substrate-free film of 8 cation planes cut parallel to (100) from a halite-type ZnO crystal (Fm-3m), bare / r2SCAN+rVV10 (remark: not checked against measurements) / surface excess stress parallel to the cell edge of length 3.01 Å (positive values indicate tension): 4.28 N/m / transverse surface stress (90° to the 3.01 Å cell axis, tensile > 0): 4.27 N/m / magnitude of the surface stress fxy (x along the 3.01 Å cell edge): 0.01 N/m